Calculated properties

Crystal, Space group, System, Method, Remark, Result, experimental value
CdSe, P63/mmc, -, B1WC, doubtful, computed bandgap 1.10 eV, CdSe (phase not stated): band gap = 1.74 eV (bulk material)
trigonal intermetallic Cu4Ga3Sn3, P3m1, -, MACE-MPA-0 (machine-learned potential), -, isotropic shear modulus μ (Hill approximation) 21.10 GPa; polycrystalline Young's modulus (Hill) 57.07 GPa; C11 87.99 GPa; C12 54.91 GPa; C13 48.62 GPa; C33 100.3 GPa, -
C4H5N3O5, P-1, at 2 GPa, HSE06+D3(BJ), doubtful, harmonic average of the effective mass of holes over crystal directions 2.753 m0, -
tetragonal lanthanum chromate(V), I4_1/a, "collinear AFM, moments changing sign from one (001) plane to the next", PBEsol+SOC, -, magnetization M 0.00 μB/atom, -
tetragonal strontium scandium titanium oxide (SrSc2TiO6), P4/mmm, at the lattice parameters of SrSc2HfO6, GW (G0W0 from PBEsol), -, computed bandgap 0.86 eV, -
triclinic Be1 Li2 Si1 Te4, P1, +3% equibiaxial strain in (001), sX-LDA, -, computed direct band gap 0.941 eV, -
monoclinic platinum palladium nickel germanide (PtPd2NiGe4), Pm, uniaxially strained by +3% along [001], HSE, -, DOS within ~0.2 eV of E_F 0.239 states/eV per atom, -
tetragonal scandium cobalt ruthenium carbide (Sc4CoRu3C8), I-42m, at 3 GPa, GGA-PBEsol, -, DOS within ~0.4 eV of E_F 0.427 states/eV per atom, -
cubic gallium indium nitride (Ga6In2N), Fm-3m, -, PET-OMat-S (machine-learned potential), -, volume per atom 19.9 Å^3/atom, -
cubic calcium nickel oxide (CaNi3O4), Pm-3n, -, r²SCAN, -, volume per atom 9.9 Å^3/atom, -
tetragonal intermetallic TaPd6Zn, P4/mmm, -, PET-OMat-S (machine-learned potential), -, softest optical mode frequency at q = 0 (negative if unstable) 101.1 cm⁻¹, -
monoclinic Ba4 F4 Si1, C2/m, -, r²SCAN, -, DOS within ~0.2 eV of E_F 0.248 states/eV per atom, -
monoclinic Ge2 Sb1 Se1 Te2, Pm, -, optB88-vdW, -, formation energy from the elements -0.07 eV atom⁻¹, -
Mn2Fe2Pt4Ni5, Cm, -, r²SCAN, -, magnetization M 1.46 μB/atom, -
MoMnRuZn, F-43m, -, TM, doubtful: it includes the strain energy of another functional's geometry, formation energy from the elements 0.04 eV atom⁻¹, -
Ta4WMo3, C2/m, -, r²SCAN-L, doubtful: it includes the strain energy of another functional's geometry, energy relative to the Pmmm ordering 0.122 meV per atom, -